Within r2SCAN+rVV10, fluorite-type BaCl2 is found to have an E_form of -3.01 eV/atom. In the lab, BaCl2 (Pnma) shows a formation enthalpy of -855 kJ/mol, or -2.954 eV/atom (298 K).
The (100) surface of ZnV4O11 (C2/m) was studied in r2SCAN meta-GGA, where its ionisation energy equals 8.53 eV.